{"formula": "HfZrV₂Ge₂", "sg": "P4mm, tetragonal", "xc": "MS2", "D(E) averaged from about 0.4 eV below to about 0.4 eV above E_F [states/eV per atom]": 0.477}
{"formula": "NbNi₂Ga", "sg": "Immm, orthorhombic", "xc": "HISS", "D(E) averaged from about 0.4 eV below to about 0.4 eV above E_F [states/eV per atom]": 0.358}
{"formula": "CoNi2Ga3", "sg": "P4/mmm", "xc": "r²SCAN", "lowest zone-centre optic mode frequency (negative when imaginary) [cm⁻¹]": 108.7}
{"formula": "NaTl2GaF6", "sg": "P-3m1", "xc": "r²SCAN", "calculated band-gap energy [eV]": 5.4}